Simulation summary

According to r²SCAN, SrAg3Au (I4mm) has a mean Sr Bader volume of 19.6 Å³, a mean Ag Bader volume of 22.5 Å³ and a mean Au Bader volume of 27.4 Å³.

According to r²SCAN+rVV10, monoclinic Fr6ICl5 (C2/m) has a mean Fr Bader volume of 45.6 Å³, a mean I Bader volume of 59.5 Å³ and a mean Cl Bader volume of 40.4 Å³.

At the r²SCAN level, rhombohedral Pt2Pd2Ru (R-3m) shows a mean Ru Bader volume of 13.3 Å³, a mean Pd Bader volume of 14.7 Å³ and a mean Pt Bader volume of 15.6 Å³.

At the r²SCAN+rVV10 level, trigonal BaCs3Ge2Br9 (P-3m1) shows a mean Cs Bader volume of 42.8 Å³, a mean Ba Bader volume of 26.8 Å³, a mean Ge Bader volume of 16.9 Å³ and a mean Br Bader volume of 41.4 Å³.

At the r²SCAN level, orthorhombic Pt2EuCeGe4 (Amm2) shows a mean Ce Bader volume of 21.5 Å³, a mean Eu Bader volume of 19.7 Å³, a mean Pt Bader volume of 23.4 Å³ and a mean Ge Bader volume of 19.6 Å³.

At the r²SCAN level, CaPdAl2 (Cmcm) shows a mean Ca Bader volume of 14.2 Å³, a mean Pd Bader volume of 33.4 Å³ and a mean Al Bader volume of 16.1 Å³.

According to r²SCAN+rVV10, C15H26Br2N2Zn (P1) has a mean N Bader volume of 8.4 Å³, a mean H Bader volume of 6.5 Å³, a mean Zn Bader volume of 11.9 Å³, a mean C Bader volume of 7.6 Å³ and a mean Br Bader volume of 41.4 Å³.

According to r²SCAN, cubic InRhNiTi (F-43m) has a mean Ti Bader volume of 10.0 Å³, a mean Ni Bader volume of 14.3 Å³, a mean Rh Bader volume of 19.5 Å³ and a mean In Bader volume of 15.8 Å³.

At the r²SCAN level, tetragonal Zn3Au4CuSr2 (P-4m2) shows a mean Sr Bader volume of 19.1 Å³, a mean Cu Bader volume of 16.1 Å³, a mean Au Bader volume of 27.2 Å³ and a mean Zn Bader volume of 15.4 Å³.

According to r²SCAN, tetragonal Pt3Ca5 (I4/mcm) has a mean Ca Bader volume of 15.6 Å³ and a mean Pt Bader volume of 41.0 Å³.

According to r²SCAN+rVV10, trigonal strontium subnitride (Sr2N) (P-3m1) has a mean Sr Bader volume of 32.9 Å³ and a mean N Bader volume of 22.3 Å³.

At the r²SCAN level, Ce3Ir2Cu2Si4 (Immm) shows a mean Ce Bader volume of 20.2 Å³, a mean Ir Bader volume of 21.0 Å³, a mean Cu Bader volume of 17.5 Å³ and a mean Si Bader volume of 16.7 Å³.